First-principles data

formula  case  theory  remark  result
clean (111) surface of copper  one impact of a neutral 35 eV Ar atom, incident along the normal, aimed at a point 0.1 Å from the highest Cu atom, on a line that passes 0.10 Å from Cu at the top and 1.36 Å from Cu 2.1 Å below the top, slab at 0 K  r²SCAN molecular dynamics  not checked against measurements; a longer run might end differently; one trajectory, not a mean  number of the slab's bonds left broken 0.00
bare Pt(111)  one impact of a neutral 14.3 eV Xe atom, incident at 45° from the normal, on a line that passes 1.61 Å from Pt at the top and 0.84 Å from Pt at the top, slab at 0 K  r²SCAN molecular dynamics  not checked against measurements; one trajectory, not a mean  number of the slab's bonds left broken 0.00
clean (100) surface of tungsten  one impact of a neutral 8 eV He atom, incident along the normal, on a line that passes 0.81 Å from W at the top and 1.67 Å from W 1.5 Å below the top, slab at 0 K  r²SCAN molecular dynamics  not checked against measurements; one trajectory, not a mean  number of the slab's bonds left broken 0.00
chlorinated monoclinic HfO2(-111), with 2.3 terminal Cl and 6.9 bridging Cl per nm²  one impact of a neutral 25 eV Ar atom, incident along the normal, aimed at a point 0.1 Å from the highest atom, which is Cl, on a line that passes 0.07 Å from Cl 2.1 Å above the top and 0.70 Å from Hf 0.2 Å below the top, slab at 0 K  r²SCAN molecular dynamics  not checked against measurements; one trajectory, not a mean  number of the slab's bonds left broken (between the atoms that remain, after relaxing) 4; number of new bonds in the slab (between the atoms that remain, after relaxing) 3
Si(100)-2×1 fully covered by F-Si-Si-F dimers  one impact of a neutral 15 eV Ar atom, incident along the normal, aimed at a point 0.1 Å from the highest atom, which is F, on a line that passes 0.11 Å from F 1.5 Å above the top and 0.60 Å from Si at the top, slab at 0 K  r²SCAN molecular dynamics  not checked against measurements; one trajectory, not a mean  number of the slab's bonds left broken (between the atoms that remain, after relaxing) 1; number of new bonds in the slab (between the atoms that remain, after relaxing) 1